{"formula": "Cu3SiO4", "sg": "I-42m", "xc": "r²SCAN", "wavelength of the reflectance dip [nm]": 740, "reflectance at the dip [%]": 6}
{"formula": "CeCuSn", "sg": "P6_3/mmc", "xc": "r²SCAN", "wavelength of the reflectance dip [nm]": 430, "reflectance at the dip [%]": 34}